Computed values

transition-state theory on ωB97M-V//r2SCAN+rVV10 gives the reaction aniline → NHPh* + H* (by N-H scission, opening one of the surface's Si-O bonds) on OH-terminated amorphous SiO₂ (4.1 OH nm⁻²) (1.45 nm² cell, gas at 10 Pa) (remark: r2SCAN+rVV10 missed its lab check on sticking probabilities; one patch of a glass that a learned potential made; the product can fall back, so it assumes a further step that takes 1 s; the slab has a lower form; with estimated vibrations) a log10 of the net rate per site in s⁻¹, ignoring competing reactions (150 °C) of -9.9, a log10 of the net rate per site in s⁻¹, ignoring competing reactions (250 °C) of -10.0, a log10 of the net rate per site in s⁻¹, ignoring competing reactions (350 °C) of -10.8 and a log10 of the net rate per site in s⁻¹, ignoring competing reactions (450 °C) of -11.3.

transition-state theory on r2SCAN+rVV10 predicts that the reaction [C4H9O3P]H* + HfI4 → [C4H9O3P]HfI3* + HI at a full inhibitor layer of butylphosphonic acid (bound by BuPO3H2 + OH* → PC4H10O3* + H2O; 3.3 per nm²), less one molecule per cell, on OH-terminated amorphous HfO₂ (6.7 OH nm⁻²) (1.19 nm² cell, gas at 10 Pa) (remark: not checked against measurements; one patch of a glass that a learned potential made; with estimated vibrations) has a log10 of the net rate per site in s⁻¹, ignoring competing reactions (150 °C) of 2.5, a log10 of the net rate per site in s⁻¹, ignoring competing reactions (250 °C) of 3.8 and a log10 of the net rate per site in s⁻¹, ignoring competing reactions (350 °C) of 3.6.

transition-state theory on rev-vdW-DF2//r2SCAN+rVV10 gives the reaction [C4H10N]H* + HfCp(NMe2)3 → [C4H10N]Hf(C5H5)(NMe2)2* + HNMe2 (HfCp(NMe2)3 = (cyclopentadienyl)tris(dimethylamido)hafnium) at a full inhibitor layer of butylamine (bound by BuNH2 → C4H11N*; 1.7 per nm²) on a-Si₃N₄ with 4.3 NH₂/nm² and 4.3 NH/nm² (1.16 nm² cell, gas at 10 Pa) (remark: not checked against measurements; a product has no bond to the surface, and might desorb; an unconfirmed saddle; its edge-sharing tetrahedra may be unusually reactive; one patch of a glass that a learned potential made; other bonds change too; the slab has a lower form; with estimated vibrations) a log10 of the net rate per site in s⁻¹, ignoring competing reactions (150 °C) of -4.2, a log10 of the net rate per site in s⁻¹, ignoring competing reactions (250 °C) of -4.1 and a log10 of the net rate per site in s⁻¹, ignoring competing reactions (350 °C) of -4.0.

transition-state theory on HSE06-D3(BJ)//r2SCAN+rVV10 predicts that the reaction O-H* + Mo(NtBu)2(NMe2)2 → O-Mo(NtBu)2(NMe2)* + HNMe2 (Mo(NtBu)2(NMe2)2 = bis(tert-butylimido)bis(dimethylamido)molybdenum) on Cu₂O(100) surface bearing 5.6 bridging OH groups per nm², representing the native oxide of copper (1.43 nm² cell, gas at 10 Pa) (remark: r2SCAN+rVV10 missed its lab check on sticking probabilities) has a log10 of the net rate per site in s⁻¹, ignoring competing reactions (150 °C) of 4.1, a log10 of the net rate per site in s⁻¹, ignoring competing reactions (250 °C) of 3.8, a log10 of the net rate per site in s⁻¹, ignoring competing reactions (350 °C) of 2.4 and a log10 of the net rate per site in s⁻¹, ignoring competing reactions (450 °C) of 1.3.

transition-state theory on r2SCAN+rVV10 predicts that the reaction MoOF4 → MoOF3* + F* at a full inhibitor layer of acetylacetone (enol) (bound by Hacac → C5H7O2* + ½ H2; 3.3 per nm²), less one molecule per cell, on Mo(110) (clean surface) (1.54 nm² cell, gas at 10 Pa) (remark: not checked against measurements; an upper limit; with estimated vibrations) has a log10 of the net rate per site in s⁻¹, ignoring competing reactions (250 °C) of 4.2, a log10 of the net rate per site in s⁻¹, ignoring competing reactions (400 °C) of 4.2 and a log10 of the net rate per site in s⁻¹, ignoring competing reactions (550 °C) of 4.1.

transition-state theory on rev-vdW-DF2//r2SCAN+rVV10 predicts that the reaction OctPO3H2 → C8H18O3P* + H* (by O-H scission; OctPO3H2 = octylphosphonic acid) on Cu(111) (clean surface) (1.48 nm² cell, gas at 10 Pa) (remark: this method missed its lab check on sticking probabilities; assumes that the H is carried off; crowded by its periodic images) has a log10 of the net rate per site in s⁻¹, ignoring competing reactions (150 °C) of 4.3, a log10 of the net rate per site in s⁻¹, ignoring competing reactions (250 °C) of 4.2, a log10 of the net rate per site in s⁻¹, ignoring competing reactions (350 °C) of 3.9 and a log10 of the net rate per site in s⁻¹, ignoring competing reactions (450 °C) of 3.3.

transition-state theory on optB88-vdW//r2SCAN+rVV10 gives the reaction Mo(cht)(CO)3 → Mo(cht)(CO)2* + CO (Mo(cht)(CO)3 = tricarbonyl(cycloheptatriene)molybdenum) at a full inhibitor layer of acetylacetone (enol) (bound by Hacac + OH* → C5H7O2* + H2O; 3.6 per nm²), less one molecule per cell, on amorphous Al2O3 with 7.2 OH per nm² (1.11 nm² cell, gas at 10 Pa) (remark: not checked against measurements; a lower path may exist; an unconfirmed saddle; one patch of a glass that a learned potential made; the slab has a lower form; with estimated vibrations) a log10 of the net rate per site in s⁻¹, ignoring competing reactions (150 °C) of -25.7, a log10 of the net rate per site in s⁻¹, ignoring competing reactions (250 °C) of -21.2 and a log10 of the net rate per site in s⁻¹, ignoring competing reactions (350 °C) of -18.1.

transition-state theory on optB88-vdW//r2SCAN+rVV10 gives the reaction SiH3(NiPr2) → SiH2(NiPr2)* + H* (SiH3(NiPr2) = (diisopropylamino)silane) at a full inhibitor layer of butanethiol (bound by BuSH → C4H9* + S* + ½ H2; 2.7 per nm²), less one molecule per cell, on bare W(110) (1.48 nm² cell, gas at 10 Pa) (remark: not checked against measurements; assumes that the H is carried off; from a constrained structure, not a true saddle; with estimated vibrations) a log10 of the net rate per site in s⁻¹, ignoring competing reactions (150 °C) of 4.3, a log10 of the net rate per site in s⁻¹, ignoring competing reactions (250 °C) of 4.3 and a log10 of the net rate per site in s⁻¹, ignoring competing reactions (350 °C) of 4.3.

transition-state theory on r2SCAN+rVV10 predicts that the reaction Hf(MeCp)2Me(OMe) → Hf(MeCp)2(OMe)* + Me* (Hf(MeCp)2Me(OMe) = methoxo(methyl)bis(methylcyclopentadienyl)hafnium) at a full inhibitor layer of trimethoxy(propyl)silane (bound by Si(nPr)(OMe)3 → SiC6H15O3* + ½ H2; 1.9 per nm²) on bare Ru(0001) (1.57 nm² cell, gas at 10 Pa) (remark: not checked against measurements; a product has no bond to the surface, and might desorb; an unconfirmed saddle; the product can fall back, so it assumes a further step that takes 1 s; with estimated vibrations) has a log10 of the net rate per site in s⁻¹, ignoring competing reactions (150 °C) of -21.3, a log10 of the net rate per site in s⁻¹, ignoring competing reactions (250 °C) of -18.8 and a log10 of the net rate per site in s⁻¹, ignoring competing reactions (350 °C) of -18.5.

transition-state theory on rev-vdW-DF2//r2SCAN+rVV10 predicts that the reaction butanal → C4H7O* + H* (by C-H scission) on Pt(111) (clean surface) (1.07 nm² cell, gas at 10 Pa) (remark: this method missed its lab check on sticking probabilities; assumes that the H is carried off; its electronic state is in doubt) has a log10 of the net rate per site in s⁻¹, ignoring competing reactions (150 °C) of 4.3, a log10 of the net rate per site in s⁻¹, ignoring competing reactions (250 °C) of 3.6, a log10 of the net rate per site in s⁻¹, ignoring competing reactions (350 °C) of 2.8 and a log10 of the net rate per site in s⁻¹, ignoring competing reactions (450 °C) of 2.2.

transition-state theory on rev-vdW-DF2//r2SCAN+rVV10 gives the reaction Ru(EtCp)2 → C14H17Ru* + H* (by C-H scission, on the surface's metal atoms; Ru(EtCp)2 = bis(ethylcyclopentadienyl)ruthenium) at a full inhibitor layer of butanethiol (bound by BuSH → C4H9S* + ½ H2; 5.6 per nm²), less one molecule per cell, on TiN(100) (clean surface) (1.78 nm² cell, gas at 10 Pa) (remark: not checked against measurements; from a constrained structure, not a true saddle; the final products' energy is unknown; the inhibitors move aside, over an unknown barrier; the reference layer relaxed to a lower form; with estimated vibrations) a log10 of the net rate per site in s⁻¹, ignoring competing reactions (150 °C) of -29.8, a log10 of the net rate per site in s⁻¹, ignoring competing reactions (250 °C) of -24.3 and a log10 of the net rate per site in s⁻¹, ignoring competing reactions (350 °C) of -20.5.

transition-state theory on r2SCAN+rVV10 gives the reaction O-H* + Ru(EtCp)(NC4H4) → O-Ru(EtCp)* + pyrrole (Ru(EtCp)(NC4H4) = (ethylcyclopentadienyl)(pyrrolyl)ruthenium) on OH-terminated amorphous Ta₂O₅ (4.7 OH nm⁻²) (1.27 nm² cell, gas at 10 Pa) (remark: this method missed its lab check on sticking probabilities; a lower path may exist; one patch of a glass that a learned potential made; the slab has a lower form) a log10 of the net rate per site in s⁻¹, ignoring competing reactions (150 °C) of -4.1, a log10 of the net rate per site in s⁻¹, ignoring competing reactions (250 °C) of 0.1, a log10 of the net rate per site in s⁻¹, ignoring competing reactions (350 °C) of 2.5 and a log10 of the net rate per site in s⁻¹, ignoring competing reactions (450 °C) of 2.5.

transition-state theory on optB88-vdW//r2SCAN+rVV10 gives the reaction Ru(tmm)(CO)3 → Ru(tmm)(CO)2* + CO (Ru(tmm)(CO)3 = tricarbonyl(trimethylenemethane)ruthenium) at a full inhibitor layer of butanal (bound by butanal + H* → C4H9O*; 3.0 per nm²), less one molecule per cell, on monoclinic ZrO₂(1̄11), hydroxylated (4.5 bridging OH per nm²) (1.33 nm² cell, gas at 10 Pa) (remark: not checked against measurements; with estimated vibrations) a log10 of the net rate per site in s⁻¹, ignoring competing reactions (150 °C) of -10.2, a log10 of the net rate per site in s⁻¹, ignoring competing reactions (250 °C) of -8.5 and a log10 of the net rate per site in s⁻¹, ignoring competing reactions (350 °C) of -7.3.

transition-state theory on optB88-vdW//r2SCAN+rVV10 predicts that the reaction O-H* + MoO2(acac)2 → O-MoO(OH)(acac)2* (MoO2(acac)2 = bis(acetylacetonato)dioxomolybdenum) on amorphous MoO₃ with 4.1 OH/nm² (model of the native oxide on Mo) (1.46 nm² cell, gas at 10 Pa) (remark: r2SCAN+rVV10 missed its lab check on sticking probabilities; an upper limit; from a constrained structure, not a true saddle; one patch of a glass that a learned potential made; the product can fall back, so it assumes a further step that takes 1 s; with estimated vibrations) has a log10 of the net rate per site in s⁻¹, ignoring competing reactions (150 °C) of -13.8, a log10 of the net rate per site in s⁻¹, ignoring competing reactions (250 °C) of -11.5, a log10 of the net rate per site in s⁻¹, ignoring competing reactions (350 °C) of -10.3 and a log10 of the net rate per site in s⁻¹, ignoring competing reactions (450 °C) of -11.1.

transition-state theory on r2SCAN+rVV10 predicts that the reaction O-H* + Ru(EtCp)2 → O-Ru(EtCp)* + EtCpH (Ru(EtCp)2 = bis(ethylcyclopentadienyl)ruthenium) at a full inhibitor layer of bis(dimethylamino)dimethylsilane (bound by SiMe2(NMe2)2 + H* → SiC4H12N* + C2H7N; 2.0 per nm²) on OH-terminated amorphous TiO₂ (4.1 OH nm⁻²) (1.46 nm² cell, gas at 10 Pa) (remark: not checked against measurements; no saddle was found; one patch of a glass that a learned potential made; the products lie above the transition state; with estimated vibrations) has a log10 of the net rate per site in s⁻¹, ignoring competing reactions (150 °C) of -19.0, a log10 of the net rate per site in s⁻¹, ignoring competing reactions (250 °C) of -14.7 and a log10 of the net rate per site in s⁻¹, ignoring competing reactions (350 °C) of -11.8.